DFT results

Formula	Symmetry	Case	Functional	Remark	Result
B2NP	R3m	+2% biaxial strain in the (0001) plane	GFN1-xTB (tight binding)	without LO-TO splitting	highest Γ-point phonon frequency 943 cm⁻¹
GeSe2Sn	R-3m, no. 166	-3% biaxial strain in the (11-20) plane	PET-OMat-S (machine-learned potential)	-	strain energy 13.56 meV atom⁻¹; average in-plane normal stress (+ tensile, − compressive) -3.051 GPa
AlGdHg	P63/mmc, no. 194	on the lattice of GdHgPb	DFT-PBE	-	magnetization M 2.5 Bohr magnetons per atom
SnGeSb2Te5	P1	P1 order with 56% unlike pairs	SevenNet-l3i5 (machine-learned potential)	-	E_f -0.1 eV atom⁻¹
Ir4SiGe	P-6m2	-	PET-OMat-S (machine-learned potential)	-	E_f -0.1 eV atom⁻¹
LaPd2P2	I4/mmm	-	rVV10	-	DOS within ~0.2 eV of EF 0.320 states/eV per atom
Bi4AsTe4I	C2/m	+2% biaxial strain in the (100) plane	r²SCAN+D4	-	calculated band gap 0.0 eV
ilmenite-type LN	R-3, no. 148	+1.2% biaxial strain in the (10-10) plane	DFT-PBEsol	doubtful	electron effective mass m* 1.89 mₑ
GaO4TlZn	R3m, no. 160	-2% uniaxial strain along [11-20]	vdW-DF-cx	-	electron effective mass m* 0.11 mₑ
BiFeS3	R3m, no. 160	at 8 GPa	DFT-PBEsol	-	volume change -14.54 %
cadmium orthovanadate	Pmc21, no. 26	-	DFT-r2SCAN	-	magnetization M 0.0 Bohr magnetons per atom
Al2B3N3P2	Cm	at 15 GPa	DFT-r2SCAN	doubtful	orientationally averaged effective hole mass (harmonic average) 0.432 mₑ